Calculated properties

ωB97X-D3(BJ) predicts that gaseous Ru(MeCp)(NH2) (name: amido(methylcyclopentadienyl)ruthenium) has a ZPVE of 3.771 eV.
r2SCAN+rVV10//rev-vdW-DF2 gives the reaction TiH(CH3)Cl2* + H* → Ti(CH3)Cl2* + H2* on Al-terminated Al3Ti(110) (remark: this method puts whole depositions too far uphill; may include the slab's own magnetism) a reaction energy relative to isolated adsorbed species, without coadsorbate interactions of 0.63 eV.
CCSD(T)//ωB97X-D3(BJ) gives the gas-phase dissociation GeH3(NEtMe) → GeH3 + NEtMe (remark: not checked against measurements) a D_0 of 3.06 eV.
rev-vdW-DF2 predicts that CH3C(C)CH adsorbed on the Al/Ni-terminated NiAl(110) surface (remark: this method missed its lab check) has a formation energy referenced to gas-phase CH4 and H2 of 4.81 eV.
optB88-vdW//r2SCAN+rVV10 predicts that the reaction [C2H3O2]* + MoCl5 → Cl* + [C2H3O2]MoCl4* at a full inhibitor layer of acetic acid (bound by AcOH → C2H3O2* + ½ H2; 7.4 per nm²) on clean W(110) (lateral cell area: 1.48 nm²) (remark: not checked against measurements; the adsorbed precursor is ionized, so this holds only at about one per cell) has an activation energy E_a referenced to the adsorbed state of 2.94 eV.
DFT (r2SCAN) predicts that a Zn atom (bonded to 5 O; 2.94 Å from the defect) at an O vacancy holding two H (charge 0; as two H on metals; the missing O was bonded to 2 In and 2 Zn; nearest metals Zn at 1.9 Å, In at 2.1 Å, In at 2.2 Å, Zn at 3.0 Å and Zn at 3.3 Å) in amorphous In-Zn oxide (In:Zn = 1:2) (remark: such values missed their lab check; a learned potential made the glass) has a C_Q(⁶⁷Zn) of -17.3 MHz and an electric-field-gradient (EFG) asymmetry η of 0.40.
CCSD(T)//PBE0-D3(BJ) gives the gas-phase reaction SiEtF3 → SiF3 + Et a bond strength as the dissociation enthalpy at T = 298 K of 408.9 kJ mol⁻¹.
r2SCAN+rVV10 gives monoclinic ZrO2, space group P21/c, with Y on 12.5% and Ta on 12.5% of cation sites (zero external stress, random alloy modelled by one Zr24Y4Ta4O64 SQS) (remark: not checked against measurements) a pseudocubic short-axis length of 5.132 angstrom, a median of the three pseudocubic lattice parameters of 5.249 angstrom and a longest pseudocubic lattice constant of 5.280 angstrom.
ωB97M-V//ωB97X-D3(BJ) gives the gas-phase dissociation MePO3H2⁺ → CH2P(O)(OH)2⁺ (rearranged) + H (parent molecule: methylphosphonic acid) (remark: not checked against measurements) a dissociation energy D_0 of 2.43 eV.
RPBE//rev-vdW-DF2 gives the reaction Al(iPr-amd)I2* → Al(iPr-amd)I* + I* on Al/Co-terminated CoAl(110) (iPr-amd: N,N'-diisopropylacetamidinate) (remark: this method puts whole depositions too far uphill; an adsorbate has partly split; a bond is so stretched that an adsorbate may be little more than its pieces) a reaction energy relative to isolated adsorbed species, without coadsorbate interactions of -0.50 eV.
RPBE gives an Al vacancy in the (111) surface of fcc Al (larger simulation cell, 150 sites, ideal bulk termination) (remark: the same calculation in r2SCAN missed its lab check on pure metals' adatoms) a migration energy barrier of 0.48 eV.
optB86b-vdW gives the H-MoSTe/WSe2 heterobilayer with AbA CaC stacking (top layer S-Mo-Te from the bottom up) (stacking order: bottom → top, anions: uppercase, in-plane lattices: strained to match) (remark: not checked against measurements) a VB edge position relative to E_vac on the upper side of -3.795 eV and an E_C − E_vac,top of -3.472 eV.